Calculated properties

Compound & Symmetry & measured & Theory & Calculated smallest direct gap [eV] \\
\hline
ordered Mg$_{0.5}$Zn$_{0.5}$Te & P3m1 & - & LDA (VWN) & 1.017 \\
3R-WS2 & R3m & smallest direct gap 2.06 eV (3R, 77 K, A exciton transition energy, exciton binding not added) & HSE06 & 2.365 \\